{"formula": "a-Si₃N₄ with an areal density of 4.3 per nm² for NH₂ and 4.3 per nm² for NH", "case": "reaction N-H* + Ti(NMe2)4 → N-Ti(NMe2)3* + HNMe2 (Ti(NMe2)4 = tetrakis(dimethylamido)titanium) at a full inhibitor layer of acetic acid (bound by AcOH + NH2* → C2H3O2* + NH3; 4.3 per nm²), less one molecule per cell,, 1.16 nm² cell, gas at 10 Pa", "xc": "transition-state theory on r²SCAN+rVV10", "remark": "not checked against measurements; from a constrained structure, not a true saddle; its edge-sharing tetrahedra may be unusually reactive; one patch of a glass that a learned potential made; the slab has a lower form; with estimated vibrations", "Arrhenius activation energy at 250 °C, relative to the adsorbed state [eV]": 0.88, "log10 of the pre-exponential factor for the reaction from the adsorbed state in s⁻¹ at 250 °C": 10.9, "lg(k/s⁻¹) for the reaction starting from the adsorbed state, 250 °C": 2.4, "log10 of the back-reaction rate constant in s⁻¹ at 250 °C": 9.5, "log10 of the reactive uptake coefficient at 250 °C": -9.1}
{"formula": "clean Mo(110)", "case": "reaction C5H7O2* + H2O → Hacac + OH* at a full inhibitor layer of acetylacetone (enol) (bound by Hacac → C5H7O2* + ½ H2; 3.3 per nm²), 1.54 nm² cell, gas at 10 Pa", "xc": "transition-state theory on r²SCAN+rVV10", "remark": "this method missed its lab check on layers' densities and losses; a higher saddle may lie on the way; includes a rearrangement of the surface; the reference surface relaxed to a lower form; with estimated vibrations", "Arrhenius activation energy at 250 °C, relative to the adsorbed state [eV]": 0.55, "log10 of the pre-exponential factor for the reaction from the adsorbed state in s⁻¹ at 250 °C": 13.4, "lg(k/s⁻¹) for the reaction starting from the adsorbed state, 250 °C": 8.1}